Calculations on the barium holmium tantalum oxide Ba2HoTaO6 [I4/m] with HSE06 (remark: 4f levels left out) yield a calculated band gap Eg of 5.09 eV.
Calculations on ScCmO3 [Pnma] with r2SCAN yield a largest atom-resolved magnetic moment of 6.35 Bohr magnetons, a saturation magnetization of 0.00 T and an energy gain of the FM state over the most stable alternative spin configuration of -12 meV per magnetic atom.
Calculations on Rb3CrS4 [Cmc21] with r2SCAN yield an E_f of -1.12 eV/atom.
Calculations on the neptunium technetium silicide NpTc2Si2 [I4/mmm] with r2SCAN yield a largest atom-resolved magnetic moment of 3.64 Bohr magnetons, a saturation magnetization of 0.00 T, an absolute spin polarisation at the Fermi level of 0.0 % and an energy gain of the FM state over the most stable alternative spin configuration of -13 meV per magnetic atom.